Computed values

* orthorhombic Zr₂BaN₂Se₂ (space group Immm): r2SCAN ΔHf -1.99 eV per atom